Calculated properties

Formula, System, Method, Remark, Result
otherwise adsorbate-free Si(001)-(2×1), "reaction H* + H* → H2(g) (recombinative desorption) at neighbouring atoms of two dimers in one row (Si-H and Ge-H), 2.36 nm² surface cell", r2SCAN+rVV10, the reference surface relaxed to a lower form, transition-state interatomic distance of the H–H bond made in the reaction 0.86 Å; transition-state interatomic distance of the Si–H bond broken in the reaction 2.03 Å; transition-state interatomic distance of the Ge–H bond broken in the reaction 2.10 Å; lower bound on the magnitude of the imaginary frequency at the transition state 133 cm^-1
hydroxylated α-cristobalite SiO2(101) with 4.9 single silanols per nm², "reaction O-AlMe(OiPr)* + H → O-AlMe(OCMe2)* + H2 (hydrogen abstraction by a radical; following O-H* + AlMe2(OiPr) → O-AlMe(OiPr)* + CH4; the grafted Al is bonded to one O and one OH of the surface), 1.63 nm² surface cell", r2SCAN+rVV10, -, transition-state interatomic distance of the H–H bond made in the reaction 1.17 Å; transition-state interatomic distance of the C–H bond broken in the reaction 1.20 Å; lower bound on the magnitude of the imaginary frequency at the transition state 427 cm^-1
hydrogen-covered AlN(000-1), "reaction SiH4(g) + H* → SiH3* + H2(g) (exchange with a surface group; the molecule's H atom bonds to the surface group's H atom, and the rest of the molecule stays on the surface) at a surface N atom, H on 3 of every 4 surface atoms, 1.00 nm² slab cell", r2SCAN+rVV10, -, transition-state interatomic distance of the H–H bond made in the reaction 0.96 Å; transition-state interatomic distance of the Si–H bond broken in the reaction 1.95 Å; transition-state interatomic distance of the N–H bond broken in the reaction 1.40 Å; lower bound on the magnitude of the imaginary frequency at the transition state 868 cm^-1
otherwise adsorbate-free Ge(001)-(2×1), "reaction SiH2* → Si* + H2(g) (elimination from an adsorbed fragment; the group's H leaves with one of its own H atoms) bridging the two atoms of one dimer (Ge and Ge), 2.56 nm² surface cell", r2SCAN+rVV10, the saddle covers only part of the step, "transition-state interatomic distance of the H–H bond made in the reaction 0.93 Å; transition-state interatomic distance of the Si–H bond broken in the reaction, smaller of two values 1.67 Å; TS bond length of the longer of the two Si–H bonds that are cleaved 1.73 Å; lower bound on the magnitude of the imaginary frequency at the transition state 222 cm^-1"
hydrogen-covered GaN(000-1), "reaction H* + H* → H2(g) (recombinative desorption) at two neighbouring top atoms (N-H and N-H), H on 3 of every 4 surface atoms, 1.05 nm² slab cell", r2SCAN+rVV10, an unconfirmed saddle, "transition-state interatomic distance of the H–H bond made in the reaction 0.87 Å; transition-state interatomic distance of the N–H bond broken in the reaction, smaller of two values 1.70 Å; TS bond length of the longer of the two N–H bonds that are cleaved 1.72 Å; lower bound on the magnitude of the imaginary frequency at the transition state 1519 cm^-1"
"OH/H-terminated Si(100)-(2×1) (one of each per dimer, all OH on the same side of the dimer row)", "reaction Si-H* + aniline → Si-NHPh* + H2, 1.18 nm² supercell", r2SCAN+rVV10, -, H-H separation at the saddle point (bond formed in the reaction) 1.66 Å; N–Si separation at the saddle point for the bond that forms 1.94 Å; Si–H separation at the saddle point for the bond that breaks 2.38 Å; N–H separation at the saddle point for the bond that breaks 1.04 Å; lower bound on ν_imag of the transition state 393 cm^-1
H-covered 4H-SiC(0001) with bilayer steps, "reaction H(g) + H* → H2(g) (abstraction by a radical) at a surface C atom at a step's edge, 2.62 nm² cell", r2SCAN+rVV10, -, transition-state interatomic distance of the H–H bond made in the reaction 0.94 Å; transition-state interatomic distance of the C–H bond broken in the reaction 1.35 Å; lower bound on the magnitude of the imaginary frequency at the transition state 1145 cm^-1
"β-Si3N4(0001) (surface groups per nm²: 6.0 Si-H, 6.0 NH)", "reaction Si-H* + aniline → Si-NHPh* + H2, 1.50 nm² supercell", r2SCAN+rVV10, -, H-H separation at the saddle point (bond formed in the reaction) 1.02 Å; N–Si separation at the saddle point for the bond that forms 1.96 Å; Si–H separation at the saddle point for the bond that breaks 1.79 Å; N–H separation at the saddle point for the bond that breaks 1.26 Å; lower bound on ν_imag of the transition state 1287 cm^-1; ΔE_ZPE of the transition state with respect to the isolated reactants -0.10 eV
"H-covered Si(001)-2×1, with one Sb atom in the nearest like top site that isn't bonded to the site", "reaction H* + H* → H2(g) (recombinative desorption) at the two atoms of one dimer (Si-H and Si-H), no Sb–H bond, A = 2.36 nm²", r2SCAN+rVV10, -, "transition-state interatomic distance of the H–H bond made in the reaction 0.97 Å; transition-state interatomic distance of the Si–H bond broken in the reaction, smaller of two values 1.68 Å; TS bond length of the longer of the two Si–H bonds that are cleaved 2.11 Å; lower bound on the magnitude of the imaginary frequency at the transition state 858 cm^-1"
amorphous Al2O3 with 7.2 OH per nm², "reaction O-H* + Si3H8 → O-SiH(SiH3)2* + H2, 1.11 nm² cell", r2SCAN+rVV10, one patch of a glass that a learned potential made; other bonds change too; the slab has a lower form, H-H separation at the saddle point (bond formed in the reaction) 0.98 Å; Si–O separation at the saddle point for the bond that forms 1.66 Å; O–H separation at the saddle point for the bond that breaks 1.24 Å; Si–H separation at the saddle point for the bond that breaks 1.76 Å; lower bound on ν_imag of the transition state 541 cm^-1; ΔE_ZPE of the transition state with respect to the isolated reactants -0.05 eV